RPBE on rescaled rev-vdW-DF2 geometries run on S substituting for one Al atom in the first atomic layer of Al-terminated γ-TiAl(110), indices given with respect to the four-atom unit cell (remark: the same calculation in rev-vdW-DF2 missed its lab check on pure metals) finished: formation energy of substitutional S on the Al site relative to H2S(g) − H2(g) and Al(s) = -0.98 eV, segregation energy E_seg with respect to the same type of site at a depth of 5.5 Å (negative if this site is favoured) = -1.88 eV
r2SCAN+rVV10 on rescaled rev-vdW-DF2 geometries run on one Mo atom in Ir(100) (substitutional site, top surface layer) (remark: the same calculation in rev-vdW-DF2 missed its lab check on pure metals; the real surface reconstructs, unlike this one) finished: reaction energy ΔE for host + Mo(s) → Mo-substituted host + Ir(s) = -0.55 eV, segregation energy E_seg with respect to the same type of site at a depth of 3.8 Å (negative if this site is favoured) = 0.45 eV